DFT results

reaction Al(iPr-amd)(CH3)* → Al(iPr-amd)* + CH3* on Al/Co-terminated CoAl(110), iPr-amd: N,N'-diisopropylacetamidinate by r2SCAN+rVV10//rev-vdW-DF2 (remark: the same calculation in rev-vdW-DF2 missed its lab check; no saddle, as the path falls straight to the products; the slab's lower magnetic state isn't used) -> energy of the highest point on the proposed path relative to the adsorbed reactant 0.00 eV